| Formula | Symmetry | System | Functional | Remark | Total magnetization of the cell [μ_B] | Highest spin moment of any atom [μ_B] |
|---|---|---|---|---|---|---|
| chalcopyrite ZnGeP2 | I-42d | Re substituting for Ge, 1 in 8 | r2SCAN | - | 0.929 | 0.452 |
| rhombohedral Bi1 Mg2 O6 Y1 | R3 | neutral yttrium vacancy (V$_{Y}$), 40-atom simulation cell | PBEsol | - | 3 | 0.547 |
| tetragonal Cl6 Mn1 Na1 Tl2 | I4/m | neutral interstitial thallium (Tl$_{i}$), 30-atom simulation cell | r2SCAN | - | 13 | 4.467 |
| HfPt2S3Se3 | P3m1 | Bi substituting for Se (site 2 of 3), 1 in 12 | LDA | doubtful | 0.016 | 0.003 |